First-principles data

Task: estimate the r2SCAN meta-GGA result for Rb2Sn3Te5 (C2/m).
Answer: volume 39.9 Å^3/atom

Task: estimate the GGA-PBEsol result for TaCrW2C3 (R3m) (P = 3 GPa).
Answer: electronic DOS in a window of about ±0.2 eV centered on the Fermi energy 0.539 states/eV per atom

Q: What does r2SCAN meta-GGA give for La3YIn4 (P4/mmm) (+1.5% uniaxial strain parallel to [100])?
A: The volume is 29.9 Å^3/atom.

Q: What does WC give for ZnMnAsO (P4/nmm) (AFM ↑↑↓↓)?
A: The net magnetization is 0.00 Bohr magnetons per atom.

Q: What does r2SCAN meta-GGA give for Ca3Ti2O7 (Cmc2_1) (P = 10 GPa)?
A: The longest O–X distance (X = first-shell neighbor) is 1.948 Å and the volumetric strain is -5.296 %.

Q: What does rev-vdW-DF2 give for ordered W0.5Mo0.5S2 (Cmm2)?
A: The formation enthalpy is -1.00 eV atom⁻¹.

Task: estimate the PET-OMat-S (machine-learned potential) result for Zr2VCo2Cu (P1).
Answer: formation enthalpy -0.21 eV atom⁻¹

Task: estimate the rVV10 result for C2H9N4O4Bi (Cc).
Answer: orientationally averaged effective hole mass (harmonic average) 2.939 m_e

Q: What does GGA-PBEsol give for Li2MnZrSe4 (P2/m) (alternating spin-up and spin-down (001) planes)?
A: The electronic DOS in a window of about ±0.4 eV centered on the Fermi energy is 0.268 states/eV per atom, the largest local magnetic moment (spin contribution) is 4.040 μB and the total energy relative to the ferromagnetically initialized calculation is 3.40 meV per Mn atom.

Q: What does GGA-PBEsol give for FeCoMn (Pnma) (+2% uniaxial strain along [010])?
A: The volume is 10.1 Å^3/atom.

Q: What does LMBJ give for Sr2ZnO3 (P-3m1)?
A: The conduction-band effective mass is 0.47 m_e.

Task: estimate the GGA-PBEsol result for Rb2CsRhF6 (Fm-3m).
Answer: volume 20.4 Å^3/atom